{"formula": "Si2CN4", "sg": "Aea2, No. 41", "case": "substitutional molybdenum on the silicon site", "xc": "DFT-r2SCAN", "remark": "this charge state isn't settled", "nearest-neighbour Mo–N distance, charge state -2 [Å]": 2.03, "Mo off-site displacement, q = -2 [Å]": 0.74}